{"compound": "Hf₃Zr₂VN₆", "space_group": "P3m1", "method": "DFT (LDA)", "average DOS within approximately ±0.4 eV of the Fermi level [states/eV per atom]": 0.417}